Task: estimate the hybrid DFT (HSE06) result for CaTl2I4 (space group C2/m).
Answer: calculated E_gap 3.70 eV

Q: What does hybrid DFT (HSE06) give for LiAg2TaSe4 (space group I-4) (uniaxial [100] strain of -4.5%)?
A: The calculated E_gap is 1.98 eV.

Task: estimate the hybrid DFT (HSE06) result for K2PdS2 (space group Cmc21).
Answer: calculated E_gap 2.31 eV

Task: estimate the hybrid DFT (HSE06) result for Pd5S (space group C2/m).
Answer: calculated E_gap 0.00 eV

Task: estimate the MS2 result for C5H12O4 (space group I-4) (2 GPa).
Answer: calculated E_gap 5.78 eV

Q: What does hybrid DFT (HSE06) give for MgZn4Se4Te (space group Imm2) (under biaxial strain of -2.4% in the (001) plane)?
A: The calculated E_gap is 2.18 eV.

Q: What does hybrid DFT (HSE06) give for NaLa2TlSe3S (space group C2/m) (ordering with C2/m symmetry, 42% of pairs unlike)?
A: The calculated E_gap is 2.11 eV.

Task: estimate the DD-RSH-CAM result for ScGaWO6 (space group P-31c).
Answer: calculated E_gap 4.99 eV

Q: What does hybrid DFT (HSE06) give for Ta3NbW2Ru2 (space group Pmm2)?
A: The calculated E_gap is 0.00 eV.

Task: estimate the hybrid DFT (HSE06) result for Rb3SbF6 (space group R3) (under biaxial strain of +1% in the (0001) plane).
Answer: calculated E_gap 5.74 eV

Q: What does hybrid DFT (HSE06) give for Pt3Ni4Cu (space group I4/mmm) (15 GPa)?
A: The calculated E_gap is 0.00 eV.

Task: estimate the hybrid DFT (HSE06) result for Y3ScPt4Ag4 (space group Cm) (uniaxial [100] strain of +3.6%).
Answer: calculated E_gap 0.00 eV

Experiment gives SiO2 (phase not stated) a band gap of 9.0 eV (indirect).
Q: What does rev-vdW-DF2 give for β-quartz silica?
A: The calculated E_gap is 5.52 eV.

Q: What does WC give for ScNi3B2 (space group P6/mmm)?
A: The calculated E_gap is 0.00 eV.

Task: estimate the DFT (r2SCAN) result for Mn6Bi2P (space group P-62m) (opposite spins on successive (0001) layers).
Answer: calculated E_gap 0.00 eV

Task: estimate the HSE03 result for AgGa4AlSe8 (space group P-42m).
Answer: calculated E_gap 1.28 eV

Task: estimate the v2-sregTM result for Ru8Si (space group I4/mmm) (+2.4% uniaxial strain along [110]).
Answer: calculated E_gap 0.00 eV

Experimentally, SnO (P4/nmm) has a band gap of 0.7 eV.
Task: estimate the B1WC result for tin monoxide (space group Pmn21).
Answer: calculated E_gap 2.22 eV

Task: estimate the TPSS result for MgCdZn2Te4 (space group I-4m2).
Answer: calculated E_gap 0.00 eV

Task: estimate the HISS result for silicon ditelluride (space group Pa-3) (uniaxial [111] strain of -0.8%).
Answer: calculated E_gap 0.00 eV

Task: estimate the DFT (LDA) result for C16H10HgN4S4 (space group C2) (under biaxial strain of -2.4% in the (001) plane).
Answer: calculated E_gap 2.37 eV

Q: What does DSH give for MgSc2GeO6 (space group R3) (on the lattice of MgSc2HfO6)?
A: The calculated E_gap is 6.55 eV.

Task: estimate the rSCAN result for a sheet of PbI2 (-0.5% biaxial strain in its plane).
Answer: calculated E_gap 2.88 eV

Task: estimate the HSE06@PBE result for HfGe2SiO8 (space group Cmmm).
Answer: calculated E_gap 4.23 eV

Q: What does BEEF-vdW give for LaCuSb (space group P63/mmc)?
A: The calculated E_gap is 0.00 eV.

As measured, unstrained AlN (zinc blende, F-43m) has a band gap of 5.34 eV (indirect).
Q: What does hybrid DFT (HSE06) give for aluminum nitride (space group F-43m) (shear strain of +1.5% between the [110] and [001] directions)?
A: The calculated E_gap is 4.51 eV.

Q: What does r²SCAN50 give for Ba4Zn2PNAs2 (space group Pm) (under biaxial strain of -0.5% in the (001) plane) (remark: doubtful: the step to a band edge, which was taken from another method's bands, may not hold here)?
A: The calculated E_gap is 3.28 eV.

Q: What does GAM give for silver tetracyanoborate (space group P-43m) (under biaxial strain of +1.6% in the (001) plane)?
A: The calculated E_gap is 4.60 eV.

Q: What does AK13 give for In3Sc2N5 (space group C2/m) (uniaxial [001] strain of +2%)?
A: The calculated E_gap is 1.75 eV.

Task: estimate the hybrid DFT (HSE06) result for CuAl8 (space group I4/mmm) ((001) plane strained biaxially by +2%, remaining dimensions unchanged).
Answer: calculated E_gap 0.00 eV

Task: estimate the DFT (r2SCAN) result for CdSnAsSb (space group Cc) (uniaxial [001] strain of -1%).
Answer: calculated E_gap 0.00 eV

Q: What does DFT (PBEsol) give for LaAlF6 (space group Fm-3m) (uniaxial [110] strain of -1%)?
A: The calculated E_gap is 6.79 eV.